First-principles data

With WC, we obtain for TiNbSi₄ (P2₁/m, No. 11) a D(E) averaged from about 0.4 eV below to about 0.4 eV above EF of 0.434 states/eV per atom.